Computed values

compound; system; functional; remark; log10 of the forward rate coefficient in s⁻¹ per surface site at 200 °C, for unit coverages of the reactants; log10 of the forward rate coefficient in s⁻¹ per surface site at 300 °C, for unit coverages of the reactants; log10 of the forward rate coefficient in s⁻¹ per surface site at 400 °C, for unit coverages of the reactants; common logarithm of the rate constant of the back reaction in s⁻¹ per site, at 300 °C and unit coverages
the reaction Me-amd* + HCOOH* → HMe-amd* + HCOO* on Ru(10-11); HMe-amd: N,N'-dimethylacetamidine, Me-amd: N,N'-dimethylacetamidinate; harmonic transition-state theory on rev-vdW-DF2; this method missed its lab check on barriers; 7.4; 8.4; 9.0; 3.4